Simulation summary

crystal & symmetry & system & theory & result \\
\hline
hexagonal BaZnGe & P6$_3$/mmc, No. 194 & (11-20) surface, 8.8 Å thin film & PBEsol & surface energy 0.8 J/m2 \\
trigonal In$_4$GaAlSb$_6$ & P3m1, No. 156 & - & PBEsol & bulk modulus 45 GPa \\